DFT results

Within r2SCAN, amorphous Ga60Sn16In13Zn11 oxide (remark: a learned potential made the glass) is found to have a total dielectric constant (electronic + ionic) of 12.823.

Within r2SCAN, Al0.69B0.16Si0.15O1.575 glass (remark: a learned potential made the glass) is found to have a total dielectric constant (electronic + ionic) of 6.751.